Computed values

crystal; symmetry; system; theory; remark; result
trigonal Ga4AlBAs6; P3m1, trigonal; biaxially strained by +1% in the (11-20) plane; vdW-DF2; -; "energy relative to the unstrained cell 1.644 meV/atom; mean in-plane stress, positive in tension 1.102 GPa"
L12 TiAl3; -; uniaxial [110] strain of -3%; PET-MAD-S 1.6 (machine-learned potential); -; "energy relative to the unstrained cell 7.812 meV/atom; uniaxial stress, positive in tension -5.768 GPa"
ordered GaTe0.25Se0.25S0.5; -; 2D slab, uniaxial strain of +1.5% parallel to the shortest primitive vector, no Poisson relaxation; CHGNet 0.3.0 (machine-learned potential); -; "energy relative to the unstrained cell 0.632 meV/atom; uniaxial stress, positive in tension 0.436 N/m"
Cs2NaNbOF5; I4mm; +0.5% uniaxial strain along [110]; SevenNet-0 (machine-learned potential); -; "energy relative to the unstrained cell 0.051 meV/atom; uniaxial stress, positive in tension 0.181 GPa"
cubic Ba6ZrO8; Fm-3m, cubic; +6.75% [110]/[001] shear strain; r2SCAN; -; "energy relative to the unstrained cell 12.00 meV/atom; shear stress 2.727 GPa"
CoNi5O8; F-43m; +2% biaxial strain in the (111) plane, other dimensions held; CHGNet 0.3.0 (machine-learned potential); -; "energy relative to the unstrained cell 4.606 meV/atom; mean in-plane stress, positive in tension 3.391 GPa"
monoclinic Bi3As5Te6; Pm, monoclinic; biaxially strained by +2% in the (001) plane; r2SCAN; -; "energy relative to the unstrained cell 4.725 meV/atom; mean in-plane stress, positive in tension 1.238 GPa"
monoclinic ordered Cs0.5K0.5TiO6I; C2, monoclinic; biaxially strained by +0.8% in the (001) plane; r2SCAN; -; "energy relative to the unstrained cell 0.307 meV/atom; mean in-plane stress, positive in tension 0.551 GPa"
monoclinic Mo3PtS7Te; Pm, monoclinic; uniaxial [100] strain of -1.2%; GFN1-xTB (tight binding); doubtful: it relaxed to a cell whose proportions differ from the given one's by over 8%; "energy relative to the unstrained cell 0.883 meV/atom; uniaxial stress, positive in tension -1.261 GPa"
monoclinic W2MoCo2Ni7; C2/m, monoclinic; biaxially strained by -1.5% in the (010) plane; CHGNet 0.3.0 (machine-learned potential); -; "energy relative to the unstrained cell 4.793 meV/atom; mean in-plane stress, positive in tension -4.356 GPa"
HfS2Br2; C2/m; +3% biaxial strain in the (001) plane; HSE06+D3; doubtful: two programs disagree under rev-vdW-DF2; energy relative to the unstrained cell 12.50 meV/atom
cubic Cd3SnTe4; Pm-3m, cubic; +2.25% [110]/[001] shear strain; CHGNet 0.3.0 (machine-learned potential); -; "energy relative to the unstrained cell 0.313 meV/atom; shear stress 0.143 GPa"
WCl6; R-3; +2.25% shear strain between [1-100] and [11-20]; r²SCAN+D3(BJ); -; "energy relative to the unstrained cell 0.312 meV/atom; shear stress 0.171 GPa"
tetragonal Sc4ZrN5; I4/m, tetragonal; biaxially strained by -1% in the (100) plane; PET-MAD-S 1.6 (machine-learned potential); -; "energy relative to the unstrained cell 3.673 meV/atom; mean in-plane stress, positive in tension -5.204 GPa"
trigonal Ba3SSe2; P-3m1, trigonal; biaxially strained by +1% in the (11-20) plane; r2SCAN; -; "energy relative to the unstrained cell 1.516 meV/atom; mean in-plane stress, positive in tension 0.753 GPa"
monoclinic Ba6SSe3Te2; C2/m, monoclinic; biaxially strained by -2.4% in the (100) plane; PBEsol; -; "energy relative to the unstrained cell 14.81 meV/atom; mean in-plane stress, positive in tension -2.776 GPa"